Simulation summary

RPBE gives the bound vacancy–phosphorus pair in Co (Fm-3m, no. 225) (ferromagnetic state, P–Co coordination number 12) (remark: not checked against measurements) a binding energy Eb between the vacancy and the P interstitial (zero-point vibrations omitted, positive if binding is favourable) of 3.48 eV and an E_bind(P_i–vacancy) incl. ZPE (attraction positive) of 3.53 eV.
r2SCAN+rVV10 gives GeH4/hydroxylated β-Ga2O3(010) with terminal and bridging OH coverages of 5.8 and 5.8 nm⁻² respectively (not dissociated, surface concentration 0.73E14 cm-2) a surface deformation energy of 0.01 eV, an adsorbate deformation energy of 0.00 eV, an E_int between the deformed adsorbate and surface of -0.36 eV, a nonlocal correlation contribution to the adsorption energy (dispersion) of -0.20 eV, a change in zero-point vibrational energy on adsorption of 0.04 eV and a harmonic wavenumber of the highest-frequency adsorbate mode of 2195 cm⁻¹.
r2SCAN meta-GGA predicts that a Sn substitutional on Hf adjacent to a C substitutional on O in monoclinic HfO2 (P2_1/c, no. 14) (q = +2, 3-fold coordinated O site, host O–Hf bond lengths 2.04–2.14 Å) has an average net Bader charge of 2 oxygen atoms at a distance of 3.1 Å from the defect centre of -1.30 e, a net atomic charge from Bader analysis for one O atom 3.2 Å from the center of the defect of -1.31 e, a net atomic charge from Bader analysis for one O atom 3.3 Å from the center of the defect of -1.35 e, a net atomic charge from Bader analysis for one Hf atom 3.4 Å from the center of the defect of 2.56 e, an average net Bader charge of 2 oxygen atoms at a distance of 3.6 Å from the defect centre of -1.33 e and a net atomic charge from Bader analysis for one Hf atom 3.8 Å from the center of the defect of 2.65 e.
r2SCAN+rVV10//rev-vdW-DF2 gives CHCHCHCHCHC/Pt(111) (remark: the same calculation in rev-vdW-DF2 missed its lab check) an E_f (vs. CH4(g), H2(g)) of 6.01 eV.